- Ti2NbBi (#123), (001)-oriented surface, outermost layer half a layer of Bi, subsurface Ti: DFT (r2SCAN) out-of-plane displacement of outer bismuth atoms (positive away from the slab centre) -0.02 angstrom